According to r²SCAN + T-matrix and Boltzmann transport, Fe substituting for Si in 3C-silicon carbide (F4̄3m) (defect charge +2, spin moment 2 μB, concentration 1·10²⁰ cm⁻³, neglecting scattering by free electrons and holes) (remark: this method missed its lab check on dopants that give free carriers; the defect's scattering is probably a little low; leaves out scattering by the defect's spin or reorientation; may not be converged in the phonon mesh) has a lattice thermal conductivity at 200 K of 410 W/(m K), a lattice thermal conductivity at 400 K of 202 W/(m K) and a lattice thermal conductivity at 600 K of 139 W/(m K).
According to PBEsol (partly with r²SCAN force constants) + T-matrix and Boltzmann transport, a substitutional Te atom in diamond (carbon) (q = +1, 1 unpaired spin, defect density 1e20 cm⁻³, without phonon-carrier scattering) (remark: the same calculation in r2SCAN missed its lab check on dopants that give free carriers; leaves out scattering by the defect's spin or reorientation; from a small supercell, whose images affect the defect strongly) has a lattice thermal conductivity at 200 K of 380 W/(m K), a lattice thermal conductivity at 400 K of 332 W/(m K) and a lattice thermal conductivity at 600 K of 323 W/(m K).
According to HSE06 (partly with r²SCAN force constants) + T-matrix and Boltzmann transport, P substituting for O in m-hafnium oxide (3-fold O site, q = -1, P relaxed off-site, 1e20 cm⁻³ defects, no phonon-carrier scattering, isotropic average) (remark: the same calculation in r2SCAN missed its lab check on dopants that give free carriers; the defect's scattering is probably a little low; the host's anharmonic force constants fit less well than usual) has a lattice thermal conductivity at 200 K of 14.3 W/(m K), a lattice thermal conductivity at 400 K of 7.85 W/(m K) and a lattice thermal conductivity at 600 K of 5.60 W/(m K).
At the PBEsol (partly with r²SCAN force constants) + T-matrix and Boltzmann transport level, Co substituting for Ge in zincblende Ge₀.₅Si₀.₅ (ordered model, charge q = 0, spin moment 1 μB per defect, n_def = 1×10²⁰ cm⁻³) (remark: the same calculation in r2SCAN missed its lab check; leaves out scattering by the defect's spin or reorientation; rough, as its electronic state depends on the k-points; the real, disordered material conducts heat much less well) shows a lattice thermal conductivity at 200 K of 41.7 W/(m K), a lattice thermal conductivity at 400 K of 26.2 W/(m K) and a lattice thermal conductivity at 600 K of 20.0 W/(m K).
At the HSE06 (partly with r²SCAN force constants) + T-matrix and Boltzmann transport level, As substituting for O in alpha-gallium oxide (R3̄c) (orientationally averaged, 1×10²⁰ cm⁻³ defects in the +5 charge state, As displaced on relaxation into an interstitial–vacancy-like pair, without phonon–carrier scattering) (remark: the same calculation in r2SCAN missed its lab check on dopants that give free carriers; the defect's scattering is probably a little low; rough, as a distortion around the defect is nearly unstable) shows a lattice thermal conductivity at 200 K of 10.1 W/(m K), a lattice thermal conductivity at 400 K of 6.59 W/(m K) and a lattice thermal conductivity at 600 K of 5.03 W/(m K).
At the PBEsol (partly with r²SCAN force constants) + T-matrix and Boltzmann transport level, P in an interstitial position in germanium (Ge) (-1 charge state, 1 × 10²⁰ defects per cm³, excluding phonon scattering by free carriers) (remark: the same calculation in r2SCAN missed its lab check on dopants that give free carriers; rough, as its electronic state depends on the k-points; the host's gap nearly or wholly closes in this functional; rough, as an atom is too loosely held to be harmonic; sensitive to a small gap between the defect's levels) shows a lattice thermal conductivity at 200 K of 29.4 W/(m K), a lattice thermal conductivity at 400 K of 17.8 W/(m K) and a lattice thermal conductivity at 600 K of 12.8 W/(m K).